Computed values

| compound | symmetry | method | interband ε2 averaged over 800–2500 nm |
|---|---|---|---|
| Sc₃RhIn₃Sn₂ | P-62m | DFT-r2SCAN | 18 |
| TiWTc | Cmcm | DFT-r2SCAN | 26 |
| BaZnIn₂Ge | Imm2 | DFT-r2SCAN | 26 |
| Pd5Pt3 | R-3m | DFT-r2SCAN | 52 |
| La₅Pd₆ | Cmmm | DFT-r2SCAN | 25 |
| Pt₄Cu | R-3m | DFT-r2SCAN | 50 |
| Hf₄PdN₂ | Cmcm | DFT-r2SCAN | 31 |
| HfNi₆Ge₄ | P-6m2 | DFT-r2SCAN | 35 |
| ZrCuSi | Pnma | DFT-r2SCAN | 27 |
| MoAl₆ | Cmcm | DFT-r2SCAN | 27 |
| Mn₃Co | Cmcm | DFT-r2SCAN | 31 |
| Rh₅ZnGa₆ | Immm | DFT-r2SCAN | 28 |
| Ni₂Ru₄Pt₃ | C2/m | DFT-r2SCAN | 121 |
| Nb₄CP₂ | P-62m | DFT-r2SCAN | 42 |
| La₂Pt₄CuGe₃ | P-4m2 | DFT-r2SCAN | 30 |
| BaPt2Cu | R3m | DFT-r2SCAN | 15 |
| ScHfAs2 | I41/amd | DFT-r2SCAN | 8.9 |
| KRhP | P4/nmm | r²SCAN+rVV10 | 12 |
| Cu₂Au₅Zn | I4/mmm | DFT-r2SCAN | 22 |
| SrCu2Bi2 | P21/m | r²SCAN+rVV10 | 20 |
| Mg₂AgGaAl | P2₁/m | DFT-r2SCAN | 41 |
| La₂Ru₂Si₂C | C2/m | DFT-r2SCAN | 25 |
| MgZr₁₂Al₃ | P4/mmm | DFT-r2SCAN | 52 |
| La3Zn2Ge4 | C2/m | DFT-r2SCAN | 27 |